Computed values

cubic aluminium antimonide, Cu interstitial by r2SCAN+rVV10 (remark: this charge state isn't settled) => minimum Cu–Al interatomic distance in charge state 0 2.58 Å